Simulation summary

We ran PBE on AuIn(110) surface (P4/mmm) (t_film = 8.0 Å) and found that its mean nearest-neighbor separation is 2.977 Å, its separation of the film's two opposite outermost atomic planes is 5.430 Å and its shortest interatomic contact is 2.977 Å.
When TiCoSi(001) surface (Pnma) (t_film = 6.9 Å) is calculated with PBE, the mean nearest-neighbor separation is 2.366 Å, the separation of the film's two opposite outermost atomic planes is 5.625 Å and the shortest interatomic contact is 2.256 Å.
We ran PBEsol on the (101) surface of Ti4NbRu5 (P4/m) (8.4 Å film) and found that its mean nearest-neighbor separation is 2.506 Å, its separation of the film's two opposite outermost atomic planes is 7.482 Å and its shortest interatomic contact is 2.431 Å.
We ran PBEsol on the (11-20) surface of wurtzite MgTe (P63mc) (6.8 Å film) and found that its mean nearest-neighbor separation is 2.739 Å, its separation of the film's two opposite outermost atomic planes is 4.906 Å and its shortest interatomic contact is 2.717 Å.